First-principles data

* AuAsTe4 (C2/m): PET-OMat-S (machine-learned potential) atomic volume 28 Å3/atom
* SrPdPt2O6 (Cmmm): DFT (PBEsol) atomic volume 12 Å3/atom
* Ca5Se4Te (I4/m), -1% biaxial strain in the (001) plane: r2SCAN+D3(BJ)-ATM atomic volume 27 Å3/atom
* MgCd4Te2S3 (Cm): r2SCAN meta-GGA atomic volume 28 Å3/atom
* ordered In0.2Al0.8Sb (Imm2): r2SCAN meta-GGA atomic volume 30 Å3/atom
* NbPtGe (P21/m): PET-OMat-S (machine-learned potential) atomic volume 17 Å3/atom
* Sc3RuPt2 (C2/m): HSE06 hybrid DFT atomic volume 17 Å3/atom
* Ti3AlC (Pm-3m), +2.25% uniaxial strain along [110]: HSEsol atomic volume 14 Å3/atom